{"formula": "TaReSi", "sg": "Ima2", "xc": "r²SCAN", "net spin moment [μ_B/atom]": 0.0}
{"formula": "TbGa3", "sg": "P63/mmc", "xc": "r²SCAN", "remark": "4f moments left out", "net spin moment [μ_B/atom]": 0.0}
{"formula": "ScIrAl5", "sg": "P4/mmm", "xc": "r²SCAN", "net spin moment [μ_B/atom]": 0.0}
{"formula": "La3AlO6", "sg": "R-3", "xc": "r²SCAN", "net spin moment [μ_B/atom]": 0.0}